Calculations on RaCr$_{5}$Se$_{8}$ in C2/m with r2SCAN yield a total magnetic moment per atom of 1.14 μB/atom.

With r2SCAN, we obtain for V$_{2}$PtN in Cmcm a total magnetic moment per atom of 0.00 μB/atom.

Calculations on KCeSe$_{4}$ in P4/nbm with r2SCAN+rVV10 yield a total magnetic moment per atom of 0.00 μB/atom.

Calculations on MnNi$_{3}$Al$_{4}$ in Pmmm with r2SCAN yield a total magnetic moment per atom of 0.00 μB/atom.

With r2SCAN, we obtain for Al4Pu4O11 in Pm a total magnetic moment per atom of 0.00 μB/atom.

With r2SCAN, we obtain for LaAg$_{2}$ZnF$_{8}$ in P$\bar{1}$ a total magnetic moment per atom of 0.08 μB/atom.

With r2SCAN, we obtain for ScMg3Ni4 in P4/mmm a total magnetic moment per atom of 0.09 μB/atom.

Calculations on KTcH$_{2}$Br$_{8}$ in P$\bar{1}$ with r2SCAN+rVV10 yield a total magnetic moment per atom of 0.00 μB/atom.